DFT results

PBEsol predicts that Li2NaS3 in Amm2, no. 38 has an avg. distance from Li to its 6 NNs of 2.684 Å.